DFT results

| Formula | Space group | Method | Volume [Å³/atom] |
|---|---|---|---|
| TiMo₅ intermetallic | Cmmm, no. 65 | r2SCAN | 15.6 |
| rubidium strontium iridium hydride (RbSrIrH₆) | F-43m, no. 216 | r2SCAN | 13.8 |
| AuBr₂Cl | P2₁/c, no. 14 | r²SCAN+rVV10 | 29.1 |
| Sc₃Cu₂Ag intermetallic | P4/mmm, no. 123 | r2SCAN | 17.9 |
| yttrium telluride (Y₂Te₃) | C2/m, no. 12 | r²SCAN+rVV10 | 34.6 |
| calcium nickel aluminum silicide (Ca₂Ni₆AlSi) | R-3, no. 148 | r2SCAN | 15.7 |
| Ca2MgReN4 | Pmn21 | r2SCAN | 15.4 |
| HfZr₂Ni intermetallic | Cmcm, no. 63 | r2SCAN | 19.6 |